Computed values

| compound | functional | remark | energy of the quintet relative to the triplet [kJ/mol] |
|---|---|---|---|
| gaseous IrF5 | ωB97M-V//ωB97X-D3(BJ) | a ground state's spin is unsure; strong spin-orbit coupling is left out | 29.1 |